Computed values

crystal, space group, theory, result
CuGe12Si16P3, P1, r2SCAN, Si 3p electron count per atom (filled states) 2.7; centre of gravity of the occupied Si 3p states with respect to the top of the valence band -4.23 eV; P 3p electron count per atom (filled states) 3.5; centre of gravity of the occupied P 3p states with respect to the top of the valence band -4.88 eV
CaCuAs2, Cmcm, r2SCAN, Cu 3d electron count per atom (filled states) 9.7; centre of gravity of the occupied Cu 3d states with respect to the Fermi energy -3.48 eV; As 4s electron count per atom (filled states) 1.8; centre of gravity of the occupied As 4s states with respect to the Fermi energy -11.15 eV; As 4p electron count per atom (filled states) 4.0; centre of gravity of the occupied As 4p states with respect to the Fermi energy -3.46 eV
La3Au4Ga2, C2/m, r2SCAN, La 5d electron count per atom (filled states) 2.1; centre of gravity of the occupied La 5d states with respect to the Fermi energy -2.62 eV; La 4f electron count per atom (filled states) 0.2; centre of gravity of the occupied La 4f states with respect to the Fermi energy -1.96 eV; Au 5d electron count per atom (filled states) 9.5; centre of gravity of the occupied Au 5d states with respect to the Fermi energy -4.90 eV
BiYLaAs, No. 160, r2SCAN+rVV10, La 5d electron count per atom (filled states) 2.0; La 4f electron count per atom (filled states) 0.2; centre of gravity of the occupied La 4f states with respect to the Fermi energy -1.44 eV; Y 4d electron count per atom (filled states) 1.9; Bi 6s electron count per atom (filled states) 1.6; centre of gravity of the occupied Bi 6s states with respect to the Fermi energy -10.32 eV
GaIn3Au4Sr2, No. 115, r2SCAN, Au 5d electron count per atom (filled states) 9.6; centre of gravity of the occupied Au 5d states with respect to the Fermi energy -4.86 eV; In 5s electron count per atom (filled states) 1.4; centre of gravity of the occupied In 5s states with respect to the Fermi energy -5.63 eV; In 5p electron count per atom (filled states) 2.5; centre of gravity of the occupied In 5p states with respect to the Fermi energy -2.80 eV
Pt2Mg9Ca, No. 141, r2SCAN, Pt 5d electron count per atom (filled states) 9.5; centre of gravity of the occupied Pt 5d states with respect to the Fermi energy -3.31 eV
PtPd3Sc4, No. 166, r2SCAN, Sc 3d electron count per atom (filled states) 1.8; centre of gravity of the occupied Sc 3d states with respect to the Fermi energy -2.63 eV; Pd 4d electron count per atom (filled states) 9.3; centre of gravity of the occupied Pd 4d states with respect to the Fermi energy -3.68 eV; Pt 5d electron count per atom (filled states) 9.0; centre of gravity of the occupied Pt 5d states with respect to the Fermi energy -3.96 eV
Hg3PbBr8, No. 12, r2SCAN+rVV10, Pb 6s electron count per atom (filled states) 2.0; centre of gravity of the occupied Pb 6s states with respect to the top of the valence band -6.48 eV; Pb 6p electron count per atom (filled states) 1.4; Hg 5d electron count per atom (filled states) 10; centre of gravity of the occupied Hg 5d states with respect to the top of the valence band -6.04 eV; Br 4p electron count per atom (filled states) 5.5
Ba2PtGa5, Cmcm, r2SCAN, Ga 4p electron count per atom (filled states) 2.2; centre of gravity of the occupied Ga 4p states with respect to the Fermi energy -2.76 eV
SnScLa14, No. 123, r2SCAN, Sn 5s electron count per atom (filled states) 1.4; centre of gravity of the occupied Sn 5s states with respect to the Fermi energy -7.02 eV; Sn 5p electron count per atom (filled states) 2.8; centre of gravity of the occupied Sn 5p states with respect to the Fermi energy -1.82 eV
GaZn3La2Ge4, No. 115, r2SCAN, Ge 4p electron count per atom (filled states) 3.2; centre of gravity of the occupied Ge 4p states with respect to the Fermi energy -3.41 eV
AlIn3Sr, No. 107, r2SCAN, In 5s electron count per atom (filled states) 1.1; centre of gravity of the occupied In 5s states with respect to the Fermi energy -5.86 eV; In 5p electron count per atom (filled states) 2.2; centre of gravity of the occupied In 5p states with respect to the Fermi energy -3.11 eV; Al 3p electron count per atom (filled states) 2.4; centre of gravity of the occupied Al 3p states with respect to the Fermi energy -3.12 eV